Q: What does scalar-relativistic CCSD(T) give for a free pair of neutral krypton and tin atoms (lowest-lying state found, measured from the free-atom dissociation limit) (remark: not checked against measurements)?
A: The energy relative to the separated atoms at R = 0.4 Å is 5127.3 eV, the energy relative to the separated atoms at R = 0.45 Å is 3613.4 eV, the energy relative to the separated atoms at R = 0.5 Å is 2628.6 eV, the energy relative to the separated atoms at R = 0.6 Å is 1505.4 eV, the energy relative to the separated atoms at R = 0.7 Å is 912.9 eV and the energy relative to the separated atoms at R = 0.8 Å is 558.1 eV.

Q: What does HSE06 on r²SCAN+rVV10 geometries give for wurtzite AlN containing 16.7 at.% lanthanum relative to total cations (0% biaxially strained (0001) film, disorder represented by a single Al40La8N48 SQS, concerted polarization flip through the flat-layered hexagonal structure)?
A: The calculated bandgap energy (at the transition state) is 2.88 eV.